{"formula": "bare NiSi(010), in the setting Pnma, whose b is the shortest axis", "case": "Cl atom (bonded to Al, and to Si of the surface) of intact adsorbed AlMeCl2, coverage 0.89 per nm²", "xc": "r²SCAN ΔSCF on r²SCAN+rVV10 geometries", "remark": "not checked against measurements; the thin slab distorts; the surface is metastable, as it has a lower form; at best metastable, as a reacted form is lower", "core-level Cl 2p3/2 binding-energy shift (relative to Cl bonded to Al in gaseous AlMeCl2, after adding the adsorbate-free surface's work function) [eV]": -1.67, "initial-state part of the Cl 2p3/2 shift (relative to Cl bonded to Al in gaseous AlMeCl2, after adding the adsorbate-free surface's work function) [eV]": 1.17, "final-state (screening) part of the Cl 2p3/2 shift (relative to Cl bonded to Al in gaseous AlMeCl2, after adding the adsorbate-free surface's work function) [eV]": -2.84}
{"formula": "bare (0001)-oriented titanium surface", "case": "Cl atom (in Cl4Mo; bonded to Mo, and to 2 Ti of the surface) of the adsorbed product of the step MoCl5 → MoCl4* + Cl*, coverage 0.84 × 10¹⁴ cm⁻²", "xc": "r²SCAN ΔSCF on r²SCAN+rVV10 geometries", "remark": "not checked against measurements; the product may have lower forms", "ΔBE(Cl 2p3/2) vs. Cl bonded to H in HCl(g) (adsorbate-free surface work function Φ added) [eV]": -3.10, "Cl 2p3/2 BE shift, initial-state part (adsorbate-free surface WF added, reference: Cl bonded to H in gas-phase HCl) [eV]": 1.03, "electronic relaxation part of the work-function-corrected chlorine 2p3/2 XPS shift vs. Cl attached to H in HCl vapour (Φ of the adsorbate-free surface added) [eV]": -4.13}